cubic GaP, lanthanum substitutional on gallium (La_Ga), electrically neutral, 1x10^20 defects/cc | PBEsol (partly with r2SCAN force constants) + T-matrix and Boltzmann transport (remark: the same calculation in r2SCAN missed its lab check; from a small supercell, whose images affect the defect strongly; rough, as an atom is too loosely held to be harmonic) | phonon thermal conductivity at 300 K with mean free paths limited to 20 nm by boundary scattering: 5.91 W m-1 K-1 | phonon thermal conductivity at 300 K with mean free paths limited to 100 nm by boundary scattering: 11.5 W m-1 K-1 | phonon thermal conductivity at 300 K with mean free paths limited to 1000 nm by boundary scattering: 17.6 W m-1 K-1
B4 ZnO, calcium substitutional on zinc (Ca_Zn), 1e20 neutral defects per cm³ at 300 K, in the relaxation time approximation | HSE06 (partly with r2SCAN force constants) + T-matrix and Boltzmann transport (remark: the same calculation in r2SCAN missed its lab check) | frequency below which phonons carry 50% of the heat: 2.0 THz | phonon MFP at 50% thermal conductivity accumulation: 150 nm
gas-phase dissociative ionization e⁻ + PHEt → PEt⁺ + H + 2 e⁻ | CCSD(T)//ωB97X-D3(BJ) (remark: not checked against measurements) | thermochemical threshold Eth(0 K): 11.38 eV
wurtzite GaN, silver substitutional on gallium (Ag_Ga), most stable geometry for each charge state | HSE06 hybrid DFT (remark: a doubtful electronic state; not checked against measurements) | hydrostatic strain-induced shift in formation energy for charge state q = -1 at ΔV/V = -1.5%, with EF at the valence band maximum: 151 meV | hydrostatic strain-induced shift in formation energy for charge state q = -1 at ΔV/V = +1.5%, with EF at the valence band maximum: -149 meV | strain-induced shift in formation energy under +2% in-plane biaxial strain on (001), q = -1, EF = E_VBM: -502 meV | strain-induced shift in formation energy for the lowest-energy defect orientation, uniaxial stress along [100], +1% strain, q = -1, EF = E_VBM: -101 meV
CF3COOH on O-precovered Ir(111) (quarter monolayer, fcc hollows, 2×2 periodicity), coverage 0.98 per nm², reacted: split into C2O2F3 (on Ir) and H (on O), 1 O-H bond opened | rev-vdW-DF2 (remark: not checked against measurements; other products may be lower) | adsorption energy of the reacted state relative to the gas-phase molecule (negative if exothermic): -1.25 eV
CH2CN(ads) on CoSi(100) with Co/Si termination | rev-vdW-DF2 | shortest C–Co bond length between adsorbate and surface: 2.15 Å | shortest N–Co bond length between adsorbate and surface: 1.95 Å | internal C-H bond length of the adsorbate: 1.10 Å | C–C bond length in the adsorbate: 1.41 Å | internal C-N bond length of the adsorbate: 1.18 Å
amorphous In-Ga-Zn oxide (In:Ga:Zn = 4:2:3), In atom (neighbours O at 2.12, 2.14, 2.21, 2.28 and 2.37 Å; H at 1.82 Å; nearest metal Zn at 3.06 Å; 1.82 Å from the defect) at interstitial H (charge -1; as H on metal; nearest metals In at 1.8 Å, In at 2.0 Å, Ga at 2.1 Å, In at 2.6 Å and In at 3.5 Å) | HSE06 on r2SCAN geometries (remark: such values missed their lab check, which had only other elements; a learned potential made the glass; usually not the lowest form at this charge) | ¹¹⁵In C_Q: -182 MHz | EFG tensor asymmetry: 0.89
(2×2)-O/Ru(0001) (0.25 ML, hcp hollow), O atom (in OS; bonded to S, and to Ru of the surface) of reacted SOCl2 (split into OS (on Ru) and 2 × Cl (on Ru)), adsorbate coverage of 0.99 per nm² | PBEsol ΔSCF on r2SCAN+rVV10 geometries (remark: other products may be lower) | O 1s BE (vs. EF, one-point calibration to experiment): 530.15 eV
Si on the Sc site at the coincidence interface between Al3Sc(111) and Ti-terminated TiN(111), areal solute density 1/0.87 nm⁻², commensurate 1:4 surface cells, θ = 0°, ε(TiN) = -3.4%, -3.4% | DFT (PBEsol) (remark: the same calculation in r2SCAN missed its lab check; an idealized interface, with no sites tried inside the TiN; the conductor would break within itself first) | change in Griffith work of interfacial separation per solute atom (Rice-Wang, negative if embrittling), solute on the Al3Sc fracture surface: 0.94 eV
WSi2 (I4/mmm), randomly placed interstitial N atoms, 3.2 per 100 lattice sites | DFT (PBEsol) | d_min(N–N): 2.61 Å | minimum interatomic distance r_min for N-W pairs: 1.99 Å | minimum interatomic distance r_min for N-Si pairs: 1.75 Å | d_min(W–W): 2.89 Å | minimum interatomic distance r_min for W-Si pairs: 2.42 Å | d_min(Si–Si): 2.46 Å
Al2O3(0001) (α phase, clean surface), surface Al atom (bonded to 3 O, and to O of the adsorbate; 0.3 Å above the adsorbate-free surface's top heavy atom) beside intact adsorbed EtCOOH, adsorbate coverage of 0.73 per nm² | HSE06 ΔSCF on r2SCAN+rVV10 geometries (remark: at best metastable, as a reacted form is lower) | ΔEB(Al 2p3/2) relative to the substrate line: -0.07 eV
a-SiO2 surface at a coverage of 4.1 OH/nm², band of the Hf-Cl stretch of Cl bonded to Hf (mixed with the torsion of OH bonded to Si; one mode per cell) at the reacting site before the step O-H* + O-HfCl3* → (O)2HfCl2* + HCl (earlier: HfCl4 binds at O-H and loses Cl as HCl), A_cell = 1.5 nm² | r2SCAN+rVV10 (remark: one small patch, and a learned potential made the glass; less sure, as it couples to atoms that were held) | contribution of the assigned motion to the band: 56 %
NiAl (Pm-3m), vacancy-mediated palladium diffusion, replacing aluminum, with an aluminum-site vacancy as its partner | optB86b-vdW on r2SCAN geometries (remark: not checked against measurements; an upper bound; activation energies built on it missed their lab check) | migration barrier in all three dimensions: 2.12 eV | highest transition-state energy among the impurity hops, referenced to the ground-state impurity–vacancy complex: 1.01 eV
gas-phase reaction SiCl3(NHtBu) → SiCl3 + NHtBu | r2SCAN-D4//PBE0-D3(BJ) (remark: not checked against measurements) | bond dissociation enthalpy at 298 K: 400.9 kJ/mol
TiSi2 (Fddd), Co on Si's site, with a the shortest axis and c the longest | r2SCAN meta-GGA (remark: it's magnetic in only some functionals) | ΔV_rel, 192-site supercell: 1.1 Å3 | nearest defect atom–Si distance: 2.51 Å | Co defect-atom offset from the site center, Δr: 0.21 Å | net atomic charge of the Co defect atom from Bader analysis: -0.35 e | μ_Co of the defect atom (local, > 0 if aligned with the cell moment): 1.69 Bohr magnetons
pristine Mo(110), reaction MoCp2H2 → MoH(C5H5)2* + H* (MoCp2H2 = bis(cyclopentadienyl)dihydridomolybdenum), 1.12 nm² supercell, gas pressure 10 Pa | transition-state theory on r2SCAN+rVV10 (remark: this method missed its lab check on sticking probabilities; a lower path may exist; the adsorbed molecule has a nearly broken bond; the product isn't quite the equation's; the saddle may be that of another motion) | log10 of the net rate per site in s⁻¹ at 150 °C, ignoring competing reactions: 4.2 | log10 of the net rate per site in s⁻¹ at 250 °C, ignoring competing reactions: 4.2 | log10 of the net rate per site in s⁻¹ at 350 °C, ignoring competing reactions: 4.1 | log10 of the net rate per site in s⁻¹ at 450 °C, ignoring competing reactions: 4.1
one Ar atom on free-standing graphene with a six-atom hole (one ring) | transition-state theory on RPBE-D3(0) on r2SCAN+rVV10 geometries (remark: not checked against measurements; rough, by a factor of ten or more; no tunnelling) | common logarithm of the passage rate in s⁻¹ through one opening from gas at 1 bar and 25 °C: -3.8 | common logarithm of the passage rate in s⁻¹ through one opening from gas at 1 bar and 400 °C: 1.9
A15 Mo3Si, relaxed using the r2SCAN functional | LAK + Boltzmann transport with a constant relaxation time (remark: the same calculation in r2SCAN missed its lab check on Hall coefficients for a constant mean free path; the mean Hall coefficient's sign depends on the scattering that is assumed) | ordinary RH (295 K, B → 0): 0.147 ×10⁻¹⁰ m³/C
rutile SnO2 (P42/mnm), W on Sn's site | r2SCAN meta-GGA (remark: the spin is unsure) | N_unpaired (q = +2): 0.0 | N_unpaired (q = +1): 1
amorphous mixed oxide of indium, gallium and zinc in the atomic proportions 1:1:2, Zn atom (bonded to 4 O; 3.86 Å from the defect) at an O vacancy holding one H (charge +1; as H on metal; the missing O was bonded to 1 In and 2 Zn; nearest metals Zn at 1.8 Å, Zn at 1.9 Å, In at 2.8 Å, Zn at 2.8 Å and Zn at 3.3 Å) | HSE06 on r2SCAN geometries (remark: such values missed their lab check; a learned potential made the glass) | ⁶⁷Zn quadrupole coupling constant (C_Q): -22.0 MHz
ScRhSi2 (Pnma), r2SCAN structure, axes b < a < c | r2SCAN with spin–orbit coupling + Boltzmann transport with a constant mean free path (remark: not checked against measurements) | three-axis average of the transverse orbital MR at a field-mean free path product of 100 T nm: 3.5 % | three-axis average of the transverse orbital MR at a field-mean free path product of 1000 T nm: 81 % | orbital LMR at B × MFP = 100 T nm (mean of three axes): 1.3 % | orbital LMR at B × MFP = 1000 T nm (mean of three axes): 19 %
gas-phase reaction Rh(acnac)3 + H2 → RhH(acnac)2 + Hacnac, acnac: 4-methylamino-3-penten-2-onato | transition-state theory on PBE0-D3(BJ) (remark: not checked against measurements; oxidative addition wasn't searched) | log10(k_obs/s⁻¹) under pseudo-first-order conditions, 100 Pa co-reactant, 200 °C: -14.9 | log10(k_obs/s⁻¹) under pseudo-first-order conditions, 100 Pa co-reactant, 300 °C: -11.4 | log10(k_obs/s⁻¹) under pseudo-first-order conditions, 100 Pa co-reactant, 400 °C: -9.0
gas-phase ion-pair formation e⁻ + Cu(nacnac)(PH3) → Cu(PH3)⁻ (as loosely held pieces) + nacnac⁺ (rearranged) + e⁻, nacnac: N,N'-dimethyl-2,4-pentanediiminato | r2SCAN-D4//ωB97X-D3(BJ) (remark: not checked against measurements) | thermochemical threshold Eth(0 K): 8.12 eV
bare TiN(100), dicarbonyl(cyclopentadienyl)cobalt adsorbed, 1.16 nm² cell, gas at 10 Pa | transition-state theory on optB88-vdW//r2SCAN+rVV10 (remark: not checked against measurements; the adsorbed molecule has a nearly broken bond) | log10 θeq of the intact molecule at 250 °C, neglecting reactions: 0.0
gaseous AlHEt⁻, singlet, anion of: ethylhydridoaluminium | ωB97X-D3(BJ) | Hirshfeld charge on Al: -0.28 e | q_Hirshfeld(terminal H on central Al): -0.27 e | Hirshfeld charge of the ethyl ligand: -0.44 e
a-Si3N4 surface bearing 4.3 NH2 groups and 4.3 NH groups per nm², reaction N-H* + RuCpEt(CO)2 → N-RuEt(CO)2* + CpH (RuCpEt(CO)2 = dicarbonyl(cyclopentadienyl)(ethyl)ruthenium) at a full inhibitor layer of acetylacetone (enol) (bound by Hacac + NH2* → C5H7O2* + NH3; 3.4 per nm²), 1.16 nm² supercell, gas pressure 10 Pa | transition-state theory on rev-vdW-DF2//r2SCAN+rVV10 (remark: not checked against measurements; from a constrained structure, not a true saddle; its edge-sharing tetrahedra may be unusually reactive; one patch of a glass that a learned potential made; the slab has a lower form; with estimated vibrations) | log10[k(250 °C)/s⁻¹] for the adsorbed precursor state reacting: -41.3
elementary step H2(ads) + Cl(ads) → HCl(ads) + H(ads) on Rh(111) | RPBE//rev-vdW-DF2 (remark: only an estimate, as no saddle converged) | transition-state energy relative to the separately adsorbed reactants: 1.15 eV
Si0.5Ge0.5(100)-(2×1), with one H on each dimer atom, etch step (*Ge)(*GeH)(*Si)SiH + HF(g) → (*Ge)(*GeH)(*Si)SiF + H2(g) (HF replacing H), at a site where one Si atom starts bonded to H at 1.49, Si at 2.36, Ge at 2.40, Ge at 2.45 Å, 1.22 nm² cell | rev-vdW-DF2//r2SCAN+rVV10 (remark: not checked against measurements; one random arrangement of the alloy) | reactant adsorption energy before reaction (negative means binding): -0.19 eV | energy change of reaction, separated reactants to products after desorption: -1.00 eV | energy of reaction from the isolated reactants to the adsorbed products, without desorption: -1.05 eV | E_des(product): 0.05 eV
rutile TiO2 (P42/mnm), fluorine substitutional on oxygen (F_O), Q = 0, S = 1/2, point group ~Cs | PBEsol on HSE06 geometries | spin population summed over all F atoms: 0.01 electrons | spin population summed over all O atoms: 0.02 electrons | spin population summed over all Ti atoms: 0.97 electrons
TS2 for cleavage of the Ge–O bond of the GeO2 model cluster GeCl(OH)2-OGeH3 by HF in water, 3 further explicit waters, etchant at 1 mol/L, associative path; at this point: H transfer | B3LYP-D4/C-PCM | Ge–O distance to the leaving group: 1.837 Å | imaginary frequency magnitude: 411 cm⁻¹
Zr(CH2)(CH3) adsorbed on Si-terminated ZrSi2(021) (axes c < a < b) | rev-vdW-DF2 (remark: this method missed its lab check) | E_f [reference phases: Zr(s), CH4(g), H2(g)]: -0.10 eV
amorphous mixed oxide of indium, gallium and zinc in the atomic proportions 4:1:1, O atom (bonded to 3 In and 1 Zn; to 2 In and 1 Zn without the defect; 3.24 Å from the defect) at interstitial H (charge +1; as a hydroxyl; nearest metals Zn at 2.3 Å, In at 2.6 Å, Ga at 2.7 Å, In at 2.7 Å and In at 2.9 Å) | LAK on r2SCAN geometries (remark: such values missed their lab check; a learned potential made the glass; includes a lasting rearrangement of the glass) | ¹⁷O QCC (C_Q): 1.34 MHz